Relaxed structures from a DFT study of the etch step (*N)ZrF3 + HF(g) → *NH + ZrF4(g) (HF breaking the last Zr-N back bond; once the site has reacted with 2 HF; Zr in place of the reacting Si atom; the site also has a dative bond to *NH2) on β-Si3N4(0001) with 6.0 NH2 and 6.0 NH per nm²

They can include metastable forms, forms that only their symmetry keeps from distorting, and reference structures, such as a clean host or a free molecule. Many lattices were held, and may come from another functional. Learned potentials proposed many of the starting structures, and made any amorphous part.

A slab (4 F, 46 H, 68 N, 44 Si and 1 Zr atoms), relaxed in r2SCAN+rVV10 with the first 60 atoms held:
163
Lattice="13.1581 0 0 -6.5791 11.3953 0 0 0 25" pbc="T T F"
H 10.907 0.976 6
H 6.859 1.361 6
H 1.971 1.461 6
H 4.328 4.775 6
H 0.28 5.159 6
H 8.55 5.26 6
H -2.251 8.573 6
H 6.859 8.958 6
H 1.971 9.058 6
H 4.546 1.866 6.36
H -0.657 2.727 6.36
H 9.269 3.005 6.359
H -2.033 5.664 6.36
H 5.922 6.525 6.36
H 2.689 6.803 6.359
H 4.546 9.463 6.36
H -0.657 10.323 6.36
H -3.89 10.602 6.359
N 8.772 0 7.197
Si 10.487 0.212 7.197
Si 7.731 1.379 7.197
Si 1.52 2.207 7.197
N -0.203 2.392 7.197
N 4.609 2.426 7.197
N 8.752 2.779 7.197
N 2.193 3.798 7.197
Si 3.908 4.011 7.197
Si 1.152 5.177 7.197
Si 8.099 6.006 7.197
N -1.97 6.225 7.197
N 6.376 6.191 7.197
N 2.173 6.577 7.197
N -4.386 7.597 7.197
Si -2.672 7.809 7.197
Si 7.731 8.975 7.197
Si 1.52 9.804 7.197
N -0.203 9.989 7.197
N 4.609 10.023 7.197
N -4.406 10.375 7.197
N 4.386 0 8.649
N 10.985 1.02 8.649
N 1.97 1.372 8.649
N 6.783 1.406 8.649
Si 5.059 1.591 8.649
Si -1.152 2.42 8.649
Si 9.251 3.586 8.649
N -2.193 3.799 8.649
N 4.406 4.818 8.649
N 0.203 5.205 8.649
N 8.549 5.171 8.649
Si -1.52 5.389 8.649
Si 5.427 6.218 8.649
Si 2.672 7.384 8.649
N 4.386 7.597 8.649
N -2.173 8.617 8.649
N 1.97 8.969 8.649
N 6.782 9.003 8.649
Si 5.059 9.188 8.649
Si -1.152 10.017 8.649
Si -3.908 11.183 8.649
N 8.773 0.011 10.109
Si 10.491 0.202 10.104
Si 7.738 1.395 10.102
Si 1.511 2.217 10.088
N -0.22 2.405 10.111
N 4.625 2.415 10.094
N 8.769 2.794 10.099
N 2.197 3.806 10.143
Si 3.919 3.995 10.101
Si 1.162 5.192 10.101
Si 8.088 6.002 10.099
N -1.953 6.205 10.101
N 6.362 6.179 10.092
N 2.174 6.598 10.102
N 8.773 7.585 10.108
Si -2.669 7.791 10.1
Si 7.739 8.972 10.103
Si 1.508 9.818 10.099
N -0.219 9.987 10.094
N 4.625 10.016 10.096
N -4.397 10.372 10.091
N 2.002 1.349 11.456
Si 5.071 1.56 11.546
Si 5.416 6.215 11.545
Si 2.667 7.444 11.544
N 1.966 9.008 11.549
Si 5.096 9.179 11.547
N 10.984 0.995 11.574
N 6.788 1.428 11.551
Si -1.167 2.4 11.563
Si 9.246 3.601 11.562
N 4.413 4.799 11.564
N 0.226 5.199 11.572
N 8.542 5.177 11.553
Si -1.5 5.39 11.568
N 4.387 7.599 11.613
N -2.184 8.588 11.551
N 6.807 8.985 11.556
Si -1.169 9.982 11.552
Si -3.91 11.175 11.552
N -2.178 3.793 11.689
N -2.19 11.372 11.651
H 2.216 1.984 12.221
N 4.528 2.412 12.934
N 8.725 2.729 12.932
N 6.415 6.203 12.928
N -0.174 9.942 12.926
N 4.589 10.045 12.931
N -4.484 10.383 12.948
Si 10.439 0.181 13.027
H 0.25 1.333 12.96
Si 7.705 1.355 13.024
Si 3.904 3.995 12.999
Si 1.209 5.221 12.991
Si 8.109 6.02 13.01
N -2.016 6.243 12.959
N 2.148 6.626 12.952
Si -2.688 7.832 13.033
Si 1.514 9.803 13.039
N -0.224 2.241 13.074
N 8.767 7.599 13.132
Si 7.724 8.975 13.054
N 2.166 11.39 13.107
N 2.245 3.909 13.299
H 4.057 1.779 13.579
H -2.544 5.626 13.584
H -1.006 2.085 13.732
H 9.417 2.778 13.675
H 5.96 6.716 13.683
H 2.839 6.764 13.695
H 4.488 9.418 13.724
H -0.62 10.406 13.709
H -3.935 10.594 13.776
N 8.669 5.2 14.425
H -0.745 5.305 14.361
N 10.806 0.98 14.512
N 6.826 1.352 14.489
N 4.574 4.745 14.505
N 0.235 5.053 14.472
N -2.264 8.7 14.453
H 5.955 1.842 14.605
H 8.332 4.267 14.618
H 5.575 4.579 14.588
N 1.841 9.086 14.56
N 6.896 9.059 14.55
F 2.369 1.345 14.729
H 4.451 5.952 14.669
H 1.595 8.112 14.658
H 6.431 9.937 14.735
F 4.393 7.146 14.807
H -1.306 8.725 14.768
Zr 1.244 2.935 14.897
H 6.313 8.307 14.901
H 2.727 9.238 15.023
H 6.953 0.596 15.145
H 11.651 0.892 15.06
H 10.021 1.078 15.141
H 0.598 5.639 15.223
H -2.908 8.599 15.226
H 4.097 4.325 15.308
H 8.678 5.769 15.263
F -0.301 2.316 15.944
F 2.289 3.841 16.273

A slab (4 F, 46 H, 68 N, 44 Si and 1 Zr atoms), relaxed in r2SCAN+rVV10 with the first 60 atoms held:
163
Lattice="13.1581 0 0 -6.5791 11.3953 0 0 0 25" pbc="T T F"
H 10.907 0.976 6
H 6.859 1.361 6
H 1.971 1.461 6
H 4.328 4.775 6
H 0.28 5.159 6
H 8.55 5.26 6
H -2.251 8.573 6
H 6.859 8.958 6
H 1.971 9.058 6
H 4.546 1.866 6.36
H -0.657 2.727 6.36
H 9.269 3.005 6.359
H -2.033 5.664 6.36
H 5.922 6.525 6.36
H 2.689 6.803 6.359
H 4.546 9.463 6.36
H -0.657 10.323 6.36
H -3.89 10.602 6.359
N 8.772 0 7.197
Si 10.487 0.212 7.197
Si 7.731 1.379 7.197
Si 1.52 2.207 7.197
N -0.203 2.392 7.197
N 4.609 2.426 7.197
N 8.752 2.779 7.197
N 2.193 3.798 7.197
Si 3.908 4.011 7.197
Si 1.152 5.177 7.197
Si 8.099 6.006 7.197
N -1.97 6.225 7.197
N 6.376 6.191 7.197
N 2.173 6.577 7.197
N -4.386 7.597 7.197
Si -2.672 7.809 7.197
Si 7.731 8.975 7.197
Si 1.52 9.804 7.197
N -0.203 9.989 7.197
N 4.609 10.023 7.197
N -4.406 10.375 7.197
N 4.386 0 8.649
N 10.985 1.02 8.649
N 1.97 1.372 8.649
N 6.783 1.406 8.649
Si 5.059 1.591 8.649
Si -1.152 2.42 8.649
Si 9.251 3.586 8.649
N -2.193 3.799 8.649
N 4.406 4.818 8.649
N 0.203 5.205 8.649
N 8.549 5.171 8.649
Si -1.52 5.389 8.649
Si 5.427 6.218 8.649
Si 2.672 7.384 8.649
N 4.386 7.597 8.649
N -2.173 8.617 8.649
N 1.97 8.969 8.649
N 6.782 9.003 8.649
Si 5.059 9.188 8.649
Si -1.152 10.017 8.649
Si -3.908 11.183 8.649
N 8.776 0.006 10.108
Si 10.495 0.201 10.105
Si 7.74 1.389 10.09
Si 1.51 2.215 10.091
N -0.222 2.402 10.113
N 4.624 2.419 10.088
N 8.767 2.792 10.1
N 2.195 3.803 10.14
Si 3.918 3.999 10.107
Si 1.162 5.188 10.098
Si 8.085 6.003 10.101
N -1.954 6.213 10.102
N 6.36 6.18 10.095
N 2.177 6.594 10.099
N 8.773 7.589 10.114
Si -2.67 7.8 10.103
Si 7.735 8.973 10.098
Si 1.514 9.811 10.095
N -0.212 9.988 10.097
N 4.624 10.013 10.096
N -4.395 10.369 10.094
N 2.007 1.348 11.465
N 6.781 1.406 11.531
Si 5.062 1.574 11.54
Si 2.674 7.421 11.55
N 1.991 8.995 11.537
N 6.795 8.988 11.548
Si -3.897 11.176 11.547
N 10.977 1.002 11.571
Si -1.168 2.405 11.57
Si 9.247 3.602 11.562
N 4.411 4.792 11.565
N 0.218 5.201 11.561
N 8.553 5.181 11.552
Si -1.503 5.395 11.567
Si 5.418 6.196 11.559
N 4.392 7.591 11.647
N -2.189 8.609 11.561
Si 5.083 9.179 11.554
Si -1.154 10 11.56
N -2.185 11.382 11.628
N -2.181 3.8 11.691
H 2.259 2.007 12.203
H 0.334 1.383 12.875
N 4.531 2.423 12.929
N 8.709 2.729 12.925
N 6.431 6.196 12.931
N -0.161 9.967 12.942
N 4.592 10.052 12.943
N -4.451 10.359 12.948
Si 10.437 0.193 13.031
Si 7.715 1.345 12.975
Si 3.914 4.027 13.05
Si 1.201 5.183 12.978
Si 8.118 6.011 13.015
N -2.011 6.252 12.967
N 2.153 6.593 12.957
Si -2.695 7.828 13.023
Si 7.714 8.97 13.023
Si 1.524 9.787 13.013
N -0.214 2.236 13.061
N 8.764 7.609 13.128
N 2.156 11.381 13.095
N 2.229 3.868 13.273
H 4.076 1.791 13.585
H -2.558 5.629 13.574
H 2.939 6.507 13.606
H 6.065 6.822 13.647
H 4.202 9.416 13.64
H -0.978 1.959 13.716
H 9.29 2.879 13.743
H -0.714 9.656 13.749
H -4.311 10.9 13.797
H 6.041 2.105 14.402
N 4.427 4.901 14.441
H -0.768 5.237 14.352
N 8.727 5.239 14.433
N 6.748 8.884 14.444
N 2.107 9.029 14.441
N 10.865 0.965 14.498
N 6.824 1.456 14.486
N 0.219 5.023 14.453
N -2.128 8.617 14.465
H 5.41 5.05 14.609
H 6.078 9.614 14.635
F 2.283 1.254 14.743
H 1.848 8.08 14.655
H 6.451 0.562 14.793
H 8.422 4.332 14.764
Zr 1.227 2.919 14.886
H -2.797 9.183 14.97
H 11.655 0.699 15.068
H 10.168 1.42 15.081
H -1.627 8.02 15.11
H 0.576 5.604 15.209
H 8.844 5.864 15.22
H 3.925 4.676 15.293
H 7.227 8.588 15.284
H 2.157 9.616 15.263
H 7.82 2.013 15.383
F -0.324 2.367 15.949
F 8.614 2.466 15.869
F 2.213 3.851 16.282
